Calculated properties

crystal	symmetry	method	result
VHfCa₂O₆	No. 14	r2SCAN+U	T_C 20 K; mean-field transition temperature T_MF 28 K; paramagnetic Curie–Weiss temperature 28 K; bandwidth of spin-wave excitations 31 meV; spin-wave stiffness constant D 54 meV Å²; exchange constant A 0.19 pJ/m
Pd₂FeSc₃	No. 123	r²SCAN	V_zz at the Fe nucleus 0.69 ×10²¹ V/m²; Fe-site field-gradient asymmetry parameter 0.00; V_zz at the Pd nucleus -3.02 ×10²¹ V/m²; Pd-site field-gradient asymmetry parameter 0.00; Pd NQCC (absolute value) 48.2 MHz; highest-frequency Pd NQR line 14.4 MHz